interstitial O near the Al2O3/As-terminated In0.5Ga0.5As(001) interface, 3.1 Å into the In0.5Ga0.5As from interface 1, the upper As-terminated (001) face of In0.5Ga0.5As against Al2O3, bonded to 1 As + 1 Ga at charge 0, bonded to 1 Al + 1 Ga at charge -2; TASK (remark: one site in one model; shallow levels aren't counted; its depth differs with its charge); energetically favoured charge state with E_F at the top of the In0.5Ga0.5As valence band: 0.00 e; lowest-energy charge state with the Fermi level at the In0.5Ga0.5As CBM: -2 e